formula & system & theory & remark & Si 2p ΔBE due to the defect (initial state, single atom, r = 3.5 Å from the defect centre) [eV] & Si 2p ΔBE due to the defect (initial state, single atom, r = 3.6 Å from the defect centre) [eV] \\
\hline
nitrided SiO2 layer on (001)-oriented Si & N dangling bond (backed by two Si) with S in place of the N (charge 0; 2.1 Å into the amorphous SiO2 from the interface; nearest its centre are S at 0.0 Å, Si at 2.1 Å and Si at 2.1 Å) in a stack & PBEsol on HSE06 geometries & atoms' shifts narrowly missed their lab check; one small model of the interface & 0.06 & -0.06 \\